Simulation summary

β-Ga2O3 (space group C2/m) doped with 1.6×10²¹ cm⁻³ Sc (4.17% substitution on the Ga sublattice), periodic supercell, dopant charge state q = 0, site next to 6 O, undoped r2SCAN cell parameters, site point group m, SOC not included
functional: HSE06 on r2SCAN geometries
remark: not checked against measurements
mean energy E_d − E_v of the Sc-derived d level within the conduction band: 7.39 eV
bottom of the Sc d level in the conduction band, measured from the valence band maximum: 7.07 eV
energy above the valence band edge of the top of the Sc d level in the conduction band: 7.64 eV
electron occupancy of the resonant Sc d level in the CB: 0.0 %
proportion of the scandium d level in the conduction band residing on scandium: 65 %